DFT results

r²SCAN+rVV10 gives RbNaCa2Cl6 (space group R3) a mean Rb Bader volume of 28.8 Å3, a mean Na Bader volume of 10.1 Å3, a mean Ca Bader volume of 13.0 Å3 and a mean Cl Bader volume of 35.8 Å3.
DFT-r2SCAN predicts that rhombohedral Ag3CrTi3S8 (space group R-3m) has a mean Ag Bader volume of 18.7 Å3, a mean Cr Bader volume of 9.5 Å3, a mean Ti Bader volume of 9.2 Å3 and a mean S Bader volume of 23.1 Å3.
DFT-r2SCAN gives tetragonal PtPb2 (space group I4/mcm) a mean Pt Bader volume of 22.1 Å3 and a mean Pb Bader volume of 24.7 Å3.
DFT-r2SCAN predicts that MgP8N14 (space group Cmcm) has a mean Mg Bader volume of 5.6 Å3, a mean P Bader volume of 3.4 Å3 and a mean N Bader volume of 15.2 Å3.
DFT-r2SCAN gives Y2RhGeSi (space group C2/m) a mean Y Bader volume of 15.9 Å3, a mean Rh Bader volume of 22.9 Å3, a mean Ge Bader volume of 20.1 Å3 and a mean Si Bader volume of 26.5 Å3.
DFT-r2SCAN predicts that rhombohedral BaZr(BO3)2 (space group R-3) has a mean Ba Bader volume of 24.6 Å3, a mean Zr Bader volume of 10.0 Å3, a mean B Bader volume of 1.6 Å3 and a mean O Bader volume of 15.6 Å3.
r²SCAN+rVV10 gives monoclinic Cs2AcPuS4 (space group P2/m) a mean Cs Bader volume of 37.9 Å3, a mean Ac Bader volume of 25.0 Å3, a mean Pu Bader volume of 21.6 Å3 and a mean S Bader volume of 34.3 Å3.
r²SCAN+rVV10 gives monoclinic Cs4AgAuAs2 (space group C2/m) a mean Cs Bader volume of 37.1 Å3, a mean Ag Bader volume of 28.7 Å3, a mean Au Bader volume of 32.6 Å3 and a mean As Bader volume of 36.3 Å3.
DFT-r2SCAN predicts that Y2Pd9Sb3 (space group C2/c) has a mean Y Bader volume of 15.2 Å3, a mean Pd Bader volume of 18.7 Å3 and a mean Sb Bader volume of 18.8 Å3.
DFT-r2SCAN gives cubic Co24Pt5 (space group I-43m) a mean Co Bader volume of 10.5 Å3 and a mean Pt Bader volume of 17.0 Å3.
DFT-r2SCAN gives MgHf4GaC2 (space group P-6m2) a mean Mg Bader volume of 11.2 Å3, a mean Hf Bader volume of 18.7 Å3, a mean Ga Bader volume of 23.8 Å3 and a mean C Bader volume of 14.0 Å3.
DFT-r2SCAN predicts that hexagonal TiCrAs (space group P-62m) has a mean Ti Bader volume of 11.1 Å3, a mean Cr Bader volume of 12.6 Å3 and a mean As Bader volume of 21.1 Å3.